First-principles data

According to DD-PBE0 on HSE06 geometries, the complex formed by carbon substituting for aluminum and zirconium substituting for aluminum in α-aluminum(III) oxide (charge +1, spin 1/2, about C3 symmetry) (remark: this charge is never the stable one) has a net spin on all the Al atoms of 0.04 electrons, a net spin on all the C atoms of 0.69 electrons, a net spin on all the O atoms of 0.27 electrons and a net spin on all the Zr atoms of 0.01 electrons.
At the r2SCAN on HSE06 geometries level, the complex formed by lithium substituting for aluminum and scandium substituting for aluminum in wurtzite aluminium nitride (charge 0, spin 1, about Cs symmetry) shows a net spin on all the Al atoms of 0.00 electrons, a net spin on all the Li atoms of 0.06 electrons, a net spin on all the N atoms of 1.93 electrons and a net spin on all the Sc atoms of 0.01 electrons.